Ca2TiSnO6 (Pmm2) was studied in SevenNet-l3i5 (machine-learned potential), where its min. optical phonon freq. at Γ (imag. as negative) equals 43.60 cm-1.
Within PBEsol, NiC6 (P6/mmm, #191) is found to have a min. optical phonon freq. at Γ (imag. as negative) of -138.9 cm-1.
ScPO4 (I-4, #82) was studied in PBE+D3(BJ)-ATM, where its min. optical phonon freq. at Γ (imag. as negative) equals 60.07 cm-1.
Within PBE+D3(BJ), CdI2-type HfSe2 (under uniaxial strain of -1.6% in the [11-20] direction) is found to have a min. optical phonon freq. at Γ (imag. as negative) of 95.68 cm-1.
TaSbO5 (I4mm, #107) was studied in PBEsol, where its min. optical phonon freq. at Γ (imag. as negative) equals -152.2 cm-1.
Ba2RuTaO6 (Fm-3m) was studied in vdW-DF-C09, where its min. optical phonon freq. at Γ (imag. as negative) equals 129.9 cm-1.
Cd2ZnTe3 (Imm2) (+1.5% uniaxial strain along [001], other dimensions held) was studied in MACE-MPA-0 (machine-learned potential), where its min. optical phonon freq. at Γ (imag. as negative) equals 36.60 cm-1.
Within SevenNet-l3i5 (machine-learned potential), La2YAlO6 (Pm) is found to have a min. optical phonon freq. at Γ (imag. as negative) of 59.99 cm-1.
Within PET-MAD-S 1.6 (machine-learned potential), AuCuSnIn (P3m1, #156) is found to have a min. optical phonon freq. at Γ (imag. as negative) of 76.75 cm-1.
Within PET-OMat-S (machine-learned potential), Ti3Ta3C4N2 (P4mm, #99) is found to have a min. optical phonon freq. at Γ (imag. as negative) of 81.18 cm-1.
Within PET-MAD-S 1.6 (machine-learned potential), CdZnTe2 (P3m1, #156) is found to have a min. optical phonon freq. at Γ (imag. as negative) of 32.12 cm-1.
Within PET-OMAD-S (machine-learned potential), NaLiLa2Se4 (P4/mmm, #123) is found to have a min. optical phonon freq. at Γ (imag. as negative) of -134.5 cm-1.
Within PET-OMat-S (machine-learned potential), TiAl (P-6m2, #187) is found to have a min. optical phonon freq. at Γ (imag. as negative) of 195.1 cm-1.
Within PET-OMAD-S (machine-learned potential), a two-dimensional crystal of WTe2 is found to have a min. optical phonon freq. at Γ (imag. as negative) of 118.9 cm-1.
TiCoAl (P3m1, #156) was studied in EAM (force field) (remark: doubtful: it relaxed to a cell whose proportions differ from the given one's by over 8%), where its min. optical phonon freq. at Γ (imag. as negative) equals 114.4 cm-1.
Within PBE, MgZn3O4 (P3m1, #156) (under uniaxial strain of -3% in the [0001] direction) is found to have a min. optical phonon freq. at Γ (imag. as negative) of 71.86 cm-1.
Zn2SSe (P3m1, #156) (+0.75% equibiaxial strain in (0001)) was studied in LDA, where its min. optical phonon freq. at Γ (imag. as negative) equals 61.20 cm-1, its ε∞ (isotropic average) equals 6.662 and its static refractive index n(0) averaged over directions equals 2.581.
tetragonal BiOCl (P4/nmm) (at 6 GPa) was studied in PBE+D3(BJ), where its min. optical phonon freq. at Γ (imag. as negative) equals 78.64 cm-1.
Within PBE, Cu2InAlS4 (P-3m1, #164) is found to have a min. optical phonon freq. at Γ (imag. as negative) of 17.77 cm-1.
TiNb2N3 (Immm, #71) was studied in MACE-MPA-0 (machine-learned potential), where its min. optical phonon freq. at Γ (imag. as negative) equals 39.72 cm-1.
Within rVV10, VOCl (Pmmn, #59) (+2.25% equibiaxial strain in (001)) is found to have a min. optical phonon freq. at Γ (imag. as negative) of 106.5 cm-1.
Within PBE+D3(BJ), CdZnCl4 (C2/m, #12) is found to have a min. optical phonon freq. at Γ (imag. as negative) of 55.52 cm-1 and an ε∞ (isotropic average) of 3.522.
InGa2AlO6 (R3) was studied in PBEsol, where its min. optical phonon freq. at Γ (imag. as negative) equals 149.7 cm-1, its ε∞ (isotropic average) equals 4.257, its static refractive index n(0) averaged over directions equals 2.063 and its birefringence Δn (ne − no) equals -0.026.
cubic Laves phase LaAl2 (pressure: 6 GPa) was studied in PBEsol, where its min. optical phonon freq. at Γ (imag. as negative) equals 114.4 cm-1.